1. an O vacancy with added S near the interface of amorphous HfO2 on amorphous SiO2, 1.2 Å into the amorphous HfO2 from interface 1: TASK (remark: one site in one model; the passivant doesn't stay bonded at the defect; the defect moves or rebonds away from this site; includes a wider rearrangement of the stack; an unsure charge correction; the same calculation in HSE06 missed its lab check) (+6/+4) charge transition level above the a-HfO₂ VBM 1.29 eV